Computed values

Compound  System  Method  Remark  Result
dmap release from adsorbed SiCl3OCH(CH2N(CH3)2)(CH3) to give adsorbed dmap and adsorbed SiCl3 on Ni/Si-terminated NiSi(010) (axes b < a < c)  dmap: 1-dimethylamino-2-propoxide  r2SCAN+rVV10//rev-vdW-DF2  the same calculation in rev-vdW-DF2 missed its lab check; the surface itself rearranges; it probably has a faster way to split; only an estimate, as no saddle converged  energy barrier for the surface reaction from the adsorbed initial state 0.92 eV; ETS − E(gas-phase reactant) -0.72 eV
reaction Rh(cod)(Cp)* → Rh(cyclo[CCHCHCHCH])(cod)* + H* on Rh(111) precovered with 7.6 O per nm²  1.57 nm² cell, cod: 1,5-cyclooctadiene  rev-vdW-DF2  this method missed its lab check on clean surfaces' barriers; the layer rearranges into a higher form than its reference, and a lower one may exist; the layer has a lower arrangement that the search missed; the search may have missed a lower arrangement of the layer  energy barrier for the surface reaction from the adsorbed initial state 0.58 eV
the reaction Ir(EtCp)(cod)* → Ir(EtCp)* + cod* on Ir(111) precovered with 0.6 (EtCp) per nm²  1.61 nm² cell, cod: 1,5-cyclooctadiene  optB88-vdW//rev-vdW-DF2  the same calculation in rev-vdW-DF2 missed its lab check on clean surfaces' barriers; a lower path, on which other bonds change too, may exist; DFT didn't follow the whole path  energy barrier for the surface reaction from the adsorbed initial state 1.87 eV; ETS − E(gas-phase reactant) 0.38 eV
Al(N(CH3)2)2F* → Al(N(CH3)2)F* + N(CH3)2* on the Al/Ru-terminated RuAl(110) surface  -  r2SCAN+rVV10//rev-vdW-DF2  the same calculation in rev-vdW-DF2 missed its lab check; the slab's lower magnetic state isn't used  energy barrier for the surface reaction from the adsorbed initial state 0.58 eV; ETS − E(gas-phase reactant) -2.68 eV
the reaction Ru(C2H5)Cp(CO)2* → Ru(C2H5)(CO)2* + (Cp)* on Ru(0001) precovered with 10.1 H per nm²  1.59 nm² cell  RPBE//rev-vdW-DF2  the barrier may be too high, as the path starts above the reactants' lowest state; the search may have missed a lower arrangement of the layer; DFT didn't follow the whole path  energy barrier for the surface reaction from the adsorbed initial state 1.48 eV; ETS − E(gas-phase reactant) 1.51 eV
reaction TaHCp2* → TaH(Cp)* + (Cp)* on N-terminated ε-TaN(10-11)  -  rev-vdW-DF2  this method missed its lab check; an adsorbate's ring lies on the surface, and has nearly left its metal  energy barrier for the surface reaction from the adsorbed initial state 0.54 eV
reaction Ni(CO)4* → Ni(CO)3* + CO* on the Al/Ni termination of NiAl(110) precovered by CO at 4.3 per nm²  A = 0.94 nm²  r2SCAN+rVV10//rev-vdW-DF2  the same calculation in rev-vdW-DF2 missed its lab check on clean surfaces' barriers; an adsorbed state may be short-lived; it may split as it lands  energy barrier for the surface reaction from the adsorbed initial state 0.00 eV
the reaction CoCp2* → Co(cyclo[CCHCHCHCH])(Cp)* + H* on Co/Si-terminated CoSi(100) precovered with 6.4 Cl per nm²  1.56 nm² cell  RPBE//rev-vdW-DF2  includes a transfer of charge that depends on the cell, and is probably overstated  energy barrier for the surface reaction from the adsorbed initial state 1.70 eV
the reaction MoO2I2* → MoOI2* + O* on Mo(110) precovered with 7.1 CH3 per nm²  1.12 nm² cell  RPBE//rev-vdW-DF2  the saddle has no imaginary mode on a rigid slab  energy barrier for the surface reaction from the adsorbed initial state 0.61 eV; ETS − E(gas-phase reactant) 0.09 eV; ETS(covered) − ETS(clean), both relative to the gas phase 3.73 eV
the reaction SiH3N(CH3)2* → N(CH3)2* + SiH3* on Si-terminated tetragonal WSi2(112) precovered with 9.6 CO per nm²  1.24 nm² cell  RPBE//rev-vdW-DF2  the surface itself rearranges; the layer rearranges into a lower form than its reference; an adsorbed state may be short-lived; the layer has a lower arrangement that the search missed; counts from the reactant's rearranged layer; the top may be too high, as its layer is in a higher form than the reactant's; the search may have missed a lower arrangement of the layer; may include a further rebuilding of the surface; the layer is metastable; the reactant is unbound in this method, so this means little  energy barrier for the surface reaction from the adsorbed initial state 1.79 eV
SiHCH3* → CH3* + SiH* on the Si-terminated HfSi(210) surface (b < c < a)  -  optB88-vdW//rev-vdW-DF2  the same calculation in rev-vdW-DF2 missed its lab check  energy barrier for the surface reaction from the adsorbed initial state 1.05 eV
elementary step CH2C(C)CH* → CH2CC* + CH* over Al/Cu-terminated η2-CuAl(001) with lattice axes ordered b < c < a  -  rev-vdW-DF2  this method missed its lab check  energy barrier for the surface reaction from the adsorbed initial state 1.43 eV
reaction CH* → C* + H* on Al-terminated Al3Ti(110) precovered with 10.7 C per nm²  A = 1.4 nm²  optB88-vdW//rev-vdW-DF2  the same calculation in rev-vdW-DF2 missed its lab check on clean surfaces' barriers; the surface itself rearranges; the layer rearranges into a lower form than its reference; an adsorbed state may be short-lived; the layer has a lower arrangement that the search missed; counts from the reactant's rearranged layer; may include a further rebuilding of the surface  energy barrier for the surface reaction from the adsorbed initial state 1.32 eV
the reaction ScI3* → ScI2* + I* on Al/Sc-terminated Al3Sc(111) precovered with 3.4 CH3CH(CH2)CH3 per nm²  1.16 nm² cell  RPBE//rev-vdW-DF2  the layer rearranges into a higher form than its reference, and a lower one may exist; the barrier may be too high, as the path starts above the reactants' lowest state; the saddle has no imaginary mode on a rigid slab; the reactant is unbound in this method, so this means little  energy barrier for the surface reaction from the adsorbed initial state 0.18 eV
formation of Mo(PF3)3* and NH3* from Mo(NH3)(PF3)3* on the Mo/N-terminated (001) facet of β-phase Mo2N  -  RPBE//rev-vdW-DF2  -  energy barrier for the surface reaction from the adsorbed initial state 0.03 eV
CH3OH* → CH2OH* + H* elementary reaction on Si-terminated ZrSi2 ((021) facet, axes c < a < b)  -  RPBE//rev-vdW-DF2  -  energy barrier for the surface reaction from the adsorbed initial state 1.68 eV; ETS − E(gas-phase reactant) 1.50 eV